| Compound | Space group | Case | Functional | Remark | Result |
|---|---|---|---|---|---|
| exchange reaction Ti(CH₃)Cl₃(g) + Zn(C₂H₅)₂(g) → Ti(C₂H₅)Cl₃(g) + Zn(C₂H₅)(CH₃)(g) | - | - | transition-state theory with Eckart tunneling on ωB97M-V//ωB97X-D3(BJ) | not checked against measurements; a lower saddle may exist | log₁₀[k∞(100 °C)/(cm³ molec⁻¹ s⁻¹)] -19.8; log₁₀[k∞(200 °C)/(cm³ molec⁻¹ s⁻¹)] -19.1; log₁₀[k∞(300 °C)/(cm³ molec⁻¹ s⁻¹)] -18.6; log₁₀[k∞(400 °C)/(cm³ molec⁻¹ s⁻¹)] -18.2 |
| surface step Al(N(CH₃)₂)Cl* → AlCl* + N(CH₃)₂* on ZrAl₃(110) (D023 structure, Al-terminated) | - | - | optB88-vdW//rev-vdW-DF2 | this method puts whole depositions too far uphill | surface reaction energy ΔE, each adsorbate in its own cell 0.21 eV |
| substrate-free HfO₂ film with a thickness of 6 cation layers, cut parallel to the (001) plane of the polar Pca21 crystal | - | bulk P ∥ c, 3 H₂O/face taken up in a 26 Å² cell, P+ and P− faces as cut | PBEsol on r2SCAN+rVV10 geometries | not checked against measurements; the film left that phase as it relaxed, and what it became depends on the search; some molecules are loosely bound and turn easily; sensitive to the arrangement of H | vacuum level on the side the polarization points toward minus that on the opposite side 0.86 eV |
| gallium nitride | - | complex of a substitutional Al impurity at the Ga site and F in an interstitial position, charge 0, spin 1/2, about Cs symmetry, nucleus: Ga with 4 N at 1.94 to 1.95 Å, 1.94 Å from the atom with the most spin, mean of 2 alike | HSE | this charge is never the stable one | CQ(⁶⁹Ga) 18.6 MHz; EFG asymmetry parameter η 0.77; Voronoi atomic spin population ρ -0.006 electrons; l = 0 projected spin population in the atom's PAW sphere -0.004 electrons; spin-up minus spin-down p occupation in the atom's PAW sphere -0.009 electrons; d-orbital spin population in the atom's PAW sphere 0.003 electrons |
| amorphous In-Zn oxide (In:Zn = 2:1) | - | In atom (bonded to 6 O at 2.12 to 2.34 Å), defect-free, quenched sample 7 | r2SCAN with semicore states | such values missed their lab check, which had only other elements; a learned potential made the glass | QCC C_Q for In-115 185 MHz |
| β-Si3N4(0001) with 6.0 NH2 and 6.0 NH per nm² | - | band of the antisymmetric Si-N stretch of NH bonded to two Si (one mode per cell) at the reacting site after the step N-H* + SiH3(NiPr2) → N-SiH3* + HNiPr2, 1.5 nm² cell | rev-vdW-DF2 | not checked against measurements; the product may have lower forms | IR intensity per cell with the field normal to the surface 56 km/mol |
| substrate-free Hf₀.₅Zr₀.₅O₂ film 5 cation layers thick, cut parallel to the (211) plane of the antipolar Pbca crystal | - | indexed using lattice parameters 10.0, 5.2 and 5.1 Å, Hf planes alternating with Zr planes, 4 exchange(s) of type O → 2 F per 90 Å² on each of the two surfaces | r2SCAN+rVV10 | not checked against measurements | average bond length of 3-fold coordinated O at the surface with the lower vacuum level 2.13 Å; mean Bader (AIM) charge per O atom bonded to 3 cations at the face whose vacuum level lies lower -1.30 e; average bond length of 4-fold coordinated O at the surface with the lower vacuum level 2.18 Å; mean Bader (AIM) charge per O atom bonded to 4 cations at the face whose vacuum level lies lower -1.34 e |
| cluster of 6 In atoms on a MoSe₂ monolayer | - | unreacted adsorbed state | r2SCAN+rVV10 | this method missed its lab check; a larger cell may hold a lower, longer shape | total energy difference, heaped or upright configuration minus flat-lying configuration 0.03 eV |
| Al6Re | Cmcm | rearranged defect that replaces one Al with Cl | RPBE + defect scattering theory | not checked against measurements; only the initial slope, as a whole at.% may add far less; less reliable, as a host atom has left its site | average residual resistivity per at.% over crystal directions, dilute limit 68.5 μΩ cm per at.% |
| rutile germania | - | substitutional Cd impurity at the Ge site, most favourable atomic arrangement for each defect charge | DD-r2SCAN | not checked against measurements | relaxation volume in charge state 0 9.6 Å3 |
| cubic yttria | Ia3̄, #206 | complex of a substitutional Al impurity at the Y site and a substitutional Al impurity at the Y site, most favourable atomic arrangement for each defect charge | DD-r2SCAN | the supercell may bias an open shell's anisotropy; unreliable, as a carrier is only weakly bound; not checked against measurements | minimum principal component of the elastic dipole tensor, charge state -1, Fermi level at the valence band maximum (positive for expansion) -26.4 eV; median eigenvalue of Pij for q = -1 and EF = Ev (positive = lattice expansion) -19.7 eV; maximum principal elastic dipole, charge -1, EF − E_VBM = 0 (positive for expansion) -13.1 eV |
| amorphous In-Ga-Zn oxide (In:Ga:Zn = 1:3:6) | - | O atom (bonded to 4 Zn; 3.88 Å from the defect) at an O vacancy (charge +2; the missing O was bonded to 1 Ga and 3 Zn; nearest metals Zn at 2.2 Å, Ga at 2.3 Å, Zn at 2.5 Å, Zn at 2.6 Å and Ga at 3.1 Å) | r²SCAN | not checked against measurements; a learned potential made the glass; includes a lasting rearrangement of the glass; without the cell's charged background, about 0.2 eV higher per unit of positive charge; with the core hole its sign may differ | initial-state O 1s core-level shift (CLS) from the mean O binding energy in the defect-free film 0.19 eV; O 1s binding energy shift in the initial-state approximation, relative to the same atom without the defect -0.08 eV |